Calculated properties

When a free-standing 2.23 nm thick (110) film of cubic Mo (space group Im-3m) (10-atomic-layer film with current flowing along [001] at 300 K) is calculated with r²SCAN (remark: not checked against measurements), the Sharvin conductance per unit width with EF shifted by -0.2 eV is 36.4 G₀/nm, the Sharvin conductance per unit width with EF shifted by -0.1 eV is 36.3 G₀/nm, the Sharvin conductance per unit width with EF shifted by +0.1 eV is 38.2 G₀/nm and the Sharvin conductance per unit width with EF shifted by +0.2 eV is 40.7 G₀/nm.
When pentakis(dimethylamido)tantalum adsorbed on a full inhibitor layer of butanethiol (bound by BuSH → C4H9S* + ½ H2; 6.1 per nm²), less one molecule per cell, on bare (111) face of copper (A = 1.48 nm², P = 10 Pa) is calculated with transition-state theory on r2SCAN+rVV10 (remark: not checked against measurements; with estimated vibrations), the log10(equilibrium coverage) of the molecularly adsorbed species at 250 °C, as a fraction of sites and with reactions neglected is -10.8.
When the reaction RuO4* → RuO3* + O* on Al-terminated RuAl(100) precovered with 6.5 CH3 per nm² (A = 1.07 nm²) is calculated with harmonic transition-state theory on r2SCAN+rVV10//rev-vdW-DF2 (remark: the same calculation in rev-vdW-DF2 missed its lab check on clean surfaces' barriers; the barrier may be too high, as the path starts above the reactants' lowest state; the saddle has no imaginary mode on a rigid slab; the layer rearranges into a higher form than its reference, and a lower one may exist; may be too fast, as any rise to the separated fragments isn't counted), the log₁₀ of the reaction probability per gas-surface collision at 300 °C, without blocking by the layer is 0.0.
We ran rev-vdW-DF2 on HfCp(NMe2)3 adsorbed on W(110), with half a layer of O in threefold hollows (2×1) (coverage 0.88 per nm², reacted: split into HfC9H17N2 (on O and W) and C2H6N (on W), 1 Hf-N bond opened) (remark: not checked against measurements; other products may be lower) and found that its reactive adsorption energy relative to the gas-phase molecule (negative = exothermic) is -2.05 eV.
When an O atom (bonded to 3 In and 1 Ga; 3.73 Å from the defect) at interstitial H (charge -1; as H on metal; nearest metals Ga at 1.6 Å, In at 2.2 Å, Zn at 3.2 Å, Zn at 3.3 Å and Zn at 3.3 Å) in amorphous In-Ga-Zn-O (In:Ga:Zn = 3:1:2) is calculated with LAK on r2SCAN geometries (remark: such values missed their lab check; a learned potential made the glass; usually not the lowest form at this charge), the NQCC C_Q for ¹⁷O is 3.33 MHz.
When interstitial O in amorphous InGaZnO4 of low density (5.53 g/cm³) (at a site where it rests at charge 0 as a peroxide ion, with O bonded to Zn at 2.06 Å, Ga at 2.23 Å, In at 2.43 Å, and O bonded to Zn at 2.03 Å, In at 2.19 Å) is calculated with r²SCAN (remark: a learned potential made the glass; not checked against measurements, and a related check on crystals missed; one site in one model), the (0/2−) level relative to the valence band maximum is 0.79 eV.
We ran r2SCAN ΔSCF on r2SCAN+rVV10 geometries on a C atom (in C2H4O; bonded to H, O and C, and to C of the surface) of reacted MeCHO (turned into C3H7O (with CH3 from the slab, on Si)) on (101)-oriented α-cristobalite SiO₂ with surface concentrations of 2.4 × 10¹⁴ OSi(CH3)3/cm² and 2.4 × 10¹⁴ OH/cm² (at a coverage of 0.61/nm²) (remark: its lab check passed, but had no case like this; one of several forms of this termination; other products may be lower) and found that its BE(C 1s) relative to E_vac of the surface prior to adsorption (single-line experimental calibration) is 291.64 eV.
We ran non-spin-polarized r2SCAN+rVV10//rev-vdW-DF2 in VASP on the reaction CH2NH2* → CH2* + NH2* on θ-CuAl2(001) (remark: the same calculation in rev-vdW-DF2 missed its lab check; these minima needn't be the lowest) and found that its forward barrier height from the neighboring reactant-side minimum to the saddle point is 1.264 eV and its reverse barrier from the local minimum just after the transition state is 2.386 eV.